First-principles data

Calculations on a surface Cu atom (bonded to 8 Cu, and to Cl of the adsorbate; 0.1 Å above the adsorbate-free surface's top heavy atom) beside intact adsorbed SiMe3Cl on bare Cu(100) (coverage 0.99 per nm²) with r2SCAN on r2SCAN+rVV10 geometries yield a Bader charge of Cu (ground state) of 0.10 e and a Bader charge of Cu (with the core hole, counting its charge) of 0.58 e. With DFT (r2SCAN), we obtain for Cu on Al's site in OsAl in Pm-3m a Bader charge of Cu of 0.18 e, a magnetic moment of Cu of 0 μB, a relaxation volume of -1.6 Å³, a shortest Cu-Os distance of 2.56 Å and a shortest Cu-Al distance of 3.00 Å. With DFT (r2SCAN), we obtain for the complex formed by Cu replacing Ga and Sn replacing Ga (Cu_Ga–Sn_Ga) in GaAs (gallium(III) arsenide) (charge -1, atom: Cu with 4 As at 2.35 Å, part of the defect) a Bader charge of Cu (ground state) of 0.18 e. With DFT (r2SCAN), we obtain for the complex formed by Cl replacing O and Na replacing Cu (Cl_O–Na_Cu) in Cu2O (dicopper oxide) in Pn-3m, No. 224 (charge +1, atom: Cu with 2 O at 1.98 to 1.99 Å and 4 Cu at 2.38 to 2.58 Å, 2.6 Å from the defect) a Bader charge of Cu (ground state) of 0.45 e and a change in the Bader charge of Cu (from the perfect crystal) of -0.10 e.